DFT (r2SCAN) run on N3 Nb1 Ta1 V1 (R3, No. 146), tantalum-site bismuth (Bi_Ta), 1 out of 4 finished: ΔE_sub = 7.49 eV